Simulation summary

GGA-PBE gives W<sub>Se</sub><sup>0</sup> (site 1 of 3) in ordered WS<sub>0.5</sub>Se<sub>1.5</sub> (P3m1, no. 156) (24-atom cell, from the pure elements) (remark: doubtful: it includes the strain energy of another functional's geometry) a formation energy of 5.87 eV.